Calculated properties

tetragonal Ca4Al6CrO16 (space group I-4, No. 82) by DFT (r2SCAN) -> effective mass of electrons 19.00 mₑ